Computed values

Calculations on GaAlInBP4 (space group Pm) with WC (remark: doubtful: it includes the strain energy of another functional's geometry) yield an excess enthalpy over a mechanical mixture of Amm2 GaAl2BP4 and Amm2 GaIn2BP4 of 11.59 meV atom⁻¹.